Calculated properties

the insertion channel of the gas-phase SiCl2 + MoI4 reaction leading to Mo(SiCl2I)I3 was studied in ωB97X-D3(BJ) (remark: the bond is only partly broken in the product), where its Mo-I distance (broken bond, in the product) equals 2.91 Å, its Mo-I Mayer bond order (broken bond, in the product) equals 0.54, its Mo-Si distance (new bond in the product) equals 2.39 Å, its Mo-Si Mayer bond order (new bond in the product) equals 1.02, its Si-I distance (new bond in the product) equals 2.47 Å and its Si-I Mayer bond order (new bond in the product) equals 0.92.